DFT results

formula; symmetry; system; functional; remark; defect formation energy [eV]
Al4N3P; P3m1, #156; neutral P-on-Al antisite defect (site 4 of 4), 32-atom cell, chemical potentials of the pure elements; PET-OMat-S (machine-learned potential); -; 0.70
MnMo6Te6; C2/m, #12; neutral interstitial O atom, 26-atom cell, chemical potentials of the pure elements; DFT (r2SCAN); "not the ground state; doubtful: it includes the strain energy of another functional's geometry"; -0.22
Al5As2PSb2; R3m, #160; neutral interstitial Cu atom, 40-atom cell, chemical potentials of the pure elements; DFT (LDA); doubtful: it includes the strain energy of another functional's geometry; 1.27
2H-NbTe2; P63/mmc; neutral Nb vacancy, 24-atom cell, Te-rich; optB88-vdW; doubtful: it includes the strain energy of another functional's geometry; 1.01
SrCuGa6; P4/mmm; neutral Ga vacancy (next to 5 Ga), 32-atom cell, from the pure elements; SevenNet-l3i5 (machine-learned potential); -; 0.64
Ga3InSb4; Pm, #6; neutral Ga vacancy (site 2 of 3), 32-atom cell, chemical potentials of the pure elements; PET-MAD-S 1.6+D3(BJ) (machine-learned potential); -; 2.33
Zr4RuPd; P4/mmm; neutral Pd-on-Ru antisite, 24-atom cell, from the pure elements; DFT-PBEsol; -; -0.23
LaRu2Si2Sr; P4mm, #99; neutral Si vacancy (site 2 of 2), 24-atom cell, chemical potentials of the pure elements; DFT (LDA); doubtful: it includes the strain energy of another functional's geometry; 3.75
Ba3O9Ti4; R-3m, #166; neutral Ba vacancy (9-fold site), 32-atom cell, chemical potentials of the pure elements; WC; doubtful: it includes the strain energy of another functional's geometry; 2.10
CuRh2Sr3; R-3c, #167; neutral Rh vacancy, 24-atom cell, chemical potentials of the pure elements; MACE-MPA-0 (machine-learned potential); -; 0.57
CoCuIn2; P4/mmm, #123; neutral Co vacancy, 32-atom cell, chemical potentials of the pure elements; DFT-PBEsol; -; -0.53
H3ILiN; P2_1, #4; neutral interstitial Ar atom, 48-atom cell, chemical potentials of the pure elements; HSE06+D3(BJ); doubtful: it includes the strain energy of another functional's geometry; 0.82